* orthorhombic Co₄NiSi₁₀ [Immm]: MACE-MPA-0 (machine-learned potential) formation energy -0.48 eV per atom